Calculated properties

We ran r2SCAN meta-GGA on Ag3Al5 (Cm) and found that its average net Bader charge per Ag atom is -0.63 e and its average net Bader charge per Al atom is 0.38 e. When ordered BaSe₀.₅S₀.₅ (Pmmn) is calculated with r2SCAN+rVV10, the B/G is 1.74, the speed of longitudinal sound waves is 4.06 km/s, the shear sound velocity is 2.32 km/s, the average speed of sound is 2.57 km/s, the θD is 236 K and the minimum lattice thermal conductivity κ_min is 0.46 W m⁻¹ K⁻¹.